ScCo4Ga3 [P4/mmm] by r2SCAN -> formation energy -0.3 eV/atom
tetragonal GdMo4C4 [#87] by r2SCAN -> formation energy -0.3 eV/atom
orthorhombic BaPt5Si3 [#63] by r2SCAN -> formation energy -0.9 eV/atom
tetragonal La3Mg4 [#139] by r2SCAN -> formation energy -0.1 eV/atom
RbCuZrTeSe2 [Cmcm] by r2SCAN+rVV10 -> formation energy -1.2 eV/atom
FrHg3F9 [P6/mmm] by r2SCAN -> formation energy -1.6 eV/atom
monoclinic Na3Ce2PrS6 [#12] by r2SCAN -> formation energy -2.1 eV/atom
hexagonal BaAuGe [#187] by r2SCAN -> formation energy -0.7 eV/atom